Q: What does binary-encounter-Bethe (BEB) theory on Hartree-Fock orbitals with an ωB97M-V threshold give for gaseous GeCl3(NEtMe) (name: trichloro(ethylmethylamino)germane) (remark: not checked against measurements)?
A: The total electron-impact ionization cross section at 70 eV is 21.3 Å², the total electron-impact ionization cross section at 100 eV is 20.7 Å², the total electron-impact ionization cross section at 200 eV is 16.3 Å², the total electron-impact ionization cross section at 500 eV is 9.48 Å² and the total electron-impact ionization cross section at 1000 eV is 5.72 Å².

Task: estimate the r2SCAN+rVV10//rev-vdW-DF2 result for TiHF3* dissociation to TiF3* + H* on the (110) face of the γ phase of TiAl, Al-terminated (remark: this method puts whole depositions too far uphill; the energy of spin polarization is rev-vdW-DF2's; the slab's lower magnetic state isn't used).
Answer: reaction energy (each species adsorbed separately) 0.12 eV

Task: estimate the PBE0-D3(BJ)//ωB97X-D3(BJ) result for dissociative electron attachment to gas-phase CFBr3 yielding F⁻ and CBr3 (remark: not checked against measurements).
Answer: thermochemical threshold energy at 0 K 1.05 eV

Task: estimate the HSE06 on r2SCAN+rVV10 geometries result for polar orthorhombic (Pca21) HfO2 with In on 6.25% of the cation sites and Nb on 6.25% of the cation sites (stress-free, one quasi-random Hf28In2Nb2O64 cell, uniform polarization reversal with the polar and spacer layers swapping roles).
Answer: theoretical band gap (at the transition state) 5.1 eV

Task: estimate the HISS result for oxygen-vacancy–fluorine complex near the interface of an amorphous SiO2 film on amorphous InGaZnO4 (d_int = 0.8 Å (in a-InGaZnO4, from interface #1)) (remark: one site in one model; a lower structure may be missing; not checked against measurements).
Answer: binding energy (positive if bound) relative to a free F atom (Fermi level at the VBM of amorphous InGaZnO4) 2.53 eV, binding energy (positive if bound) relative to a free F atom (Fermi level at mid-gap of amorphous InGaZnO4) 4.31 eV and binding energy (positive if bound) relative to a free F atom (Fermi level at the CBM of amorphous InGaZnO4) 6.09 eV

Task: estimate the PBEsol on r2SCAN+rVV10 geometries result for Zr substituting for Al at the 180° domain wall on (10-10) in wurtzite AlN (IDB* zigzag wall, q = +1, 185 Å² of wall per defect, wall kept planar as it moves) (remark: not checked against measurements; uncorrected for its images' field, which can attract the wall).
Answer: barrier for the wall to step through the defect (easier direction) 5.071 eV, barrier for the wall to step through the defect (harder direction) 5.094 eV, highest overall climb for the wall to pass the defect (easier direction) 5.644 eV and highest overall climb for the wall to pass the defect (harder direction) 5.647 eV

Q: What does HSE give for H at an interstitial site in amorphous In-Ga oxide (In:Ga = 1:5 at. ratio) (180-atom supercell, sample 3) (remark: a learned potential made the glass; the activation energy is too high, to judge by measurements)?
A: The long-range migration barrier from the deepest site (charge +1) is 1.76 eV.

Q: What does r²SCAN give for an O atom (bonded to 2 In and 1 Ga; 2.49 Å from the defect) at an O vacancy (charge +2; the missing O was bonded to 1 In, 1 Ga and 2 Zn; nearest metals Zn at 1.8 Å, In at 2.1 Å, Zn at 2.5 Å, Ga at 2.7 Å and Zn at 3.1 Å) in a-In–Ga–Zn–O with cation ratio In:Ga:Zn = 2:1:3 (remark: such values missed their lab check; a learned potential made the glass; includes a lasting rearrangement of the glass)?
A: The quadrupole coupling C_Q of ¹⁷O is 6.17 MHz and the field-gradient asymmetry η is 0.32.